Calculated properties

[PBEsol] Hf2 N2 O1 Ti1 (I4/mmm): enthalpy of formation = -2.04 eV atom⁻¹